## (111) surface of iridium with 25% of its fcc hollows occupied by oxygen in a 2×2 superstructure, Si atom (in Cl2Si; bonded to 2 Cl, and to O and Ir of the surface) of reacted SiHCl3 (split into Cl2Si (on Ir and O), H (on O) and Cl (on Ir)), at a coverage of 0.98/nm²
RPBE ΔSCF on r2SCAN+rVV10 geometries results
remark: its lab check passed, but had no case like this; other products may be lower
core-level Si 2p3/2 binding energy (from the Fermi level, calibrated to one measured line): 101.34 eV

## the gas-phase reaction Al(N(CH3)2)3 → AlH(N(CH3)2)2 + CH3NCH2
rev-vdW-DF2//PBE0-D3(BJ) results
remark: not checked against measurements
reaction enthalpy at 298 K: 153.8 kJ/mol

## amorphous InGaZnO_x (In/Ga/Zn molar ratio 3/1/1), O atom (neighbours Zn at 1.98 Å (which has 5 O), Zn at 2.05 Å (5 O), In at 2.08 Å (5 O), In at 2.46 Å (6 O)), pristine, quenched model 1, 1 eV broadening, energies calibrated against the measured ZnO peak
r2SCAN with a full core hole results
remark: such values missed their lab check; a learned potential made the glass
onset of the O K-edge absorption (where the cross-section reaches 0.25 Mb): 531.50 eV
centroid of the O K-edge absorption (over 528 to 548 eV): 538.27 eV
peak energy of the O K-edge absorption (1st of 3 peaks): 535.2 eV
peak energy of the O K-edge absorption (2nd of 3 peaks): 538.6 eV
peak energy of the O K-edge absorption (3rd of 3 peaks): 546.1 eV

## gaseous ZrCl(OH), name: chloro(hydroxo)zirconium
binary-encounter-Bethe (BEB) theory on Hartree-Fock orbitals with an ωB97M-V threshold results
remark: not checked against measurements; its ionization threshold is unsure; Hartree-Fock's electronic state may differ from DFT's; a ground state's spin is unsure
electron-impact ionization rate coefficient (Maxwellian electrons, kT = 2 eV): 9.2e-16 m³/s
electron-impact ionization rate coefficient (Maxwellian electrons, kT = 3 eV): 4.6e-15 m³/s
electron-impact ionization rate coefficient (Maxwellian electrons, kT = 5 eV): 2.1e-14 m³/s
electron-impact ionization rate coefficient (Maxwellian electrons, kT = 10 eV): 8.5e-14 m³/s

## bare Cu(111), surface Cu atom (bonded to 9 Cu, and to I of the adsorbate; level with the adsorbate-free surface's top heavy atom; one of 2 alike) beside intact adsorbed CH3I, coverage 1.14 per nm²
RPBE ΔSCF on r2SCAN+rVV10 geometries results
remark: its lab check passed, but had no case like this
core-level Cu 2p3/2 binding energy (from the Fermi level, calibrated to one measured line): 932.69 eV
core-level Cu 2p3/2 binding-energy shift (relative to the substrate's own line): -0.12 eV

## isolated neutral N–Pt diatomic system, lowest-energy state found, zero impact parameter, as a function of c.m. collision energy
scalar-relativistic PBE0 results
remark: not checked against measurements; lacks spin-orbit coupling, which matters here
distance of closest approach (at 1 eV): 1.354 Å
distance of closest approach (at 3 eV): 1.310 Å
distance of closest approach (at 10 eV): 1.209 Å
distance of closest approach (at 30 eV): 1.061 Å
distance of closest approach (at 100 eV): 0.860 Å

## amorphous TiO$_{2}$ film surface with an areal OH density of 4.1/nm², reaction OH* + AcOH → OAc* + H2O (AcOH = acetic acid), 1.46 nm² periodic slab model
HSE06-D3(BJ)//r2SCAN+rVV10 results
remark: not checked against measurements; one patch of a glass that a learned potential made
reaction energy (from the separated reactants to the adsorbed products): -1.15 eV
reaction energy (from the separated reactants to the separated products): -0.72 eV
desorption energy of the gaseous product: 0.43 eV

## aqueous cleavage of the Ge-Ge bond of GeH3-GeH3 (a cluster model of germanium) by HF2⁻, 3 additional explicit water molecules, 1 M etchant, direct pathway without an adduct, not the lowest path found
ωB97M-V/C-PCM//B3LYP-D4 results
remark: this method missed its lab check; rough, as a constrained structure stands in for a saddle; ωB97M-V's barriers for Ge and SiGe are far above those from measured etch rates
Gibbs energy barrier at 25 °C (largest rise from the reactants or any minimum reached first): 151.6 kJ/mol

## amorphous Ga-Zn oxide (Ga:Zn = 5:1), Ga atom (bonded to 4 O at 1.82 to 1.86 Å) (the lower in coupling of 2 such), defect-free, quenched sample 2
LAK on r2SCAN geometries results
remark: such values missed their lab check; a learned potential made the glass; the sign means little, as η is near 1
quadrupole coupling C_Q of ⁷¹Ga: -14.0 MHz

## dititanium nitride in P4$_{2}$/mnm, bound O–vacancy pair, with the vacancy on the N site,, O adjacent to 6 Ti
r2SCAN results
vibrational energy ħω of O in the fixed host (lowest of three modes): 56 meV
vibrational energy ħω of O in the fixed host (middle of three modes): 60 meV
vibrational energy ħω of O in the fixed host (highest of three modes): 60 meV

## bare Mo(110), ordered monolayer of the amine C8H19N (R-NH2 → RNH2*, R = octyl), 3.58 molecules per nm², 1 per cell
optB88-vdW on rev-vdW-DF2 geometries results
remark: not checked against measurements
reaction energy per molecule (from the uncoated surface and the gas, negative if favourable): -2.00 eV

## gaseous Ir(O2CH)2⁺, triplet, cation of: bis(formato)iridium
ωB97M-V//ωB97X-D3(BJ) results
remark: the singlet is spin-contaminated, so the true gap is probably about twice this
electronic energy of the singlet relative to the triplet: 0.24 eV

## gaseous Sc(C8H17N2)3 (C8H17N2 has SMILES CC[N-]C(C)=NC(C)(C)C), from the crystal with space group P21/c, 4 formula units per primitive cell, hypothetical packing copied from the Gd analogue
rev-vdW-DF2 results
dipole moment: 0.76 D
mean Sc-N bond length: 2.211 Å

## gaseous PHCl, name: chlorohydridophosphorus
binary-encounter-Bethe (BEB) theory on Hartree-Fock orbitals with an ωB97M-V threshold results
remark: not checked against measurements
total electron-impact ionization cross section at 70 eV: 7.11 Å²
total electron-impact ionization cross section at 100 eV: 6.69 Å²
total electron-impact ionization cross section at 200 eV: 5.03 Å²
total electron-impact ionization cross section at 500 eV: 2.82 Å²
total electron-impact ionization cross section at 1000 eV: 1.68 Å²

## clean rhodium (111) surface, reaction SiH2Cl* → SiH2* + Cl* (further dissociation; following SiH2Cl2 → SiH2Cl* + Cl*; the grafted Si is bonded to three Rh of the surface), 0.99 nm² simulation cell
rev-vdW-DF2//r2SCAN+rVV10 results
remark: not checked against measurements; its electronic state is in doubt; r2SCAN+rVV10's magnetism here may be an artefact
activation barrier (from the start of the path): 0.06 eV
reverse barrier: 0.51 eV

## wurtzite GaN in P63mc, Cu on Ga's site, charge -1, spin 1/2, about Cs symmetry, nucleus: N with 3 Ga at 1.92 Å and 1 Cu at 1.96 Å, 1.96 Å from the atom with the most spin
HSE06 results
net p spin on the atom (in its PAW sphere): 0.092 electrons

## wurtzite ZnO (11$\bar{2}$0) slab model (space group P63mc, 10 cation layers, no substrate), with 1 × (3 O → 2 N) substitution on each surface per 29 Å² cell
r2SCAN+rVV10 results
remark: not checked against measurements
mean bond length of O bound to 2 cations (at the surface): 1.80 Å
mean Bader charge of O bound to 2 cations (at the surface): -1.14 e

## 5-layer stack of MoS2 in AbA CaC BcB CaC AbA stacking, stacking order: bottom → top, anions: uppercase
r2SCAN+rVV10 results
remark: not checked against measurements
mean electrostatic potential at layer 5's atoms minus layer 4's (from the bottom): -62.5 mV
electron transfer upward from layer 4 to layer 5: 1.78 ×10¹² cm⁻²

## an isolated pair of neutral F and Si atoms, lowest electronic state found, head-on collision, by centre-of-mass energy
scalar-relativistic LDA results
remark: not checked against measurements
distance of closest approach (at 1000 eV): 0.3288 Å
distance of closest approach (at 3000 eV): 0.1983 Å

## a-Al$_{2}$O$_{3}$ on monolayer MoS$_{2}$, mean line of the regular O atoms inside the amorphous Al2O3 in a stack
PBEsol on HSE06+D3(BJ) geometries results
remark: one small model of the interface
standard deviation over atoms of the initial-state O 1s shift: 0.46 eV

## gas-phase dissociative ionization e⁻ + Li(MeCp) → Li⁺ + MeCp + 2 e⁻
CCSD(T)//ωB97X-D3(BJ) results
remark: not checked against measurements
thermochemical threshold energy at 0 K: 8.93 eV

## zinc blende indium phosphide in F$\bar{4}$3m, $\mathrm{O_{i}}$, uncharged
PBEsol (partly with r2SCAN force constants) + T-matrix and Boltzmann transport results
remark: the same calculation in r2SCAN missed its lab check; rough, as an atom is too loosely held to be harmonic
threshold defect concentration (lowering the lattice thermal conductivity at 300 K by 10%): 2.8e+18 cm⁻³
threshold defect concentration (lowering the lattice thermal conductivity at 300 K by 50%): 5.1e+19 cm⁻³

## Ru(0001) with subsurface interstitial H, least strongly bound atom of the H adlayer (10.5 nm⁻², 6 per cell), lowest-energy site at a depth of 2.15 to 4.3 Å, other adatoms remaining on the surface
RPBE on rescaled rev-vdW-DF2 geometries results
remark: the same calculation in rev-vdW-DF2 missed its lab check on pure metals; reference state: metastable, as a structure with another adatom moved lies lower
energy relative to H on the surface: 0.85 eV

## 3C-SiC in F-43m, interstitial P, charge +5, no free-carrier scattering
PBEsol (partly with r2SCAN force constants) + T-matrix and Boltzmann transport results
remark: the same calculation in r2SCAN missed its lab check on dopants that give free carriers; the defect's scattering is probably a little low; may not be converged in the phonon mesh; rough, as it's largely extrapolated to long waves
lattice thermal conductivity at 300 K (1e21 defects/cm³): 57.3 W/(m K)